DFT results

Calculations on the (021) facet of monoclinic Fe6Ge5 (space group C2/m, #12) (terminated by Ge (out of 3 Ge) over 2 Ge (out of 3 Ge) and 2 Fe) with r²SCAN yield a work function of 4.80 eV. With r²SCAN, we obtain for the (105) surface of SmCuP2 (space group I4/mmm) (ending in P over Cu) a work function of 4.42 eV. Calculations on the (100) surface of Ce2Mo2C3 (space group C2/m) (ending in half a plane of C over Ce) with r²SCAN yield a work function of 3.66 eV. With r²SCAN, we obtain for the (0001) facet of rhombohedral Cu3Cr8SnS16 (space group R3m, #160) (terminated by half a plane of Cr over Cu) a work function of 4.96 eV. With r²SCAN, we obtain for the (100) facet of orthorhombic Co2Ni (space group Cmcm, #63) (terminated by Co over Co) a work function of 4.45 eV. With r²SCAN, we obtain for the (001) facet of monoclinic Y2Mo2C3 (space group C2/m, #12) (terminated by Mo over C) a work function of 4.25 eV. With r²SCAN, we obtain for the (001) surface of MoAl4 (space group Cm) (ending in Mo over 2 Al) a work function of 3.69 eV. With r²SCAN, we obtain for the (101) facet of tetragonal NdCoSi3 (space group I4mm, #107) (terminated by Nd over Si) a work function of 2.20 eV. Calculations on the (100) facet of full-Heusler Co2MnAl (terminated by 2 Co over MnAl) with r²SCAN yield a work function of 4.27 eV. With r²SCAN, we obtain for the (100) facet of cubic TbOsGa3 (space group Pm-3m, #221) (terminated by Tb2OsGa over 4 Ga) a work function of 3.43 eV. With r²SCAN, we obtain for the (311) facet of cubic Cu2ZnO4 (space group Fd-3m, #227) (terminated by Cu over 3 O) a work function of 6.05 eV. Calculations on the (10-10) facet of hexagonal Co7Ge4 (space group P-6m2, #187) (terminated by 4 Co over Co2Ge2) with r²SCAN yield a work function of 4.93 eV.